Calculated properties

When trigonal Ta₂W₂S₇Te [P3m1] is calculated with rev-vdW-DF2, the E_form is -0.92 eV atom⁻¹.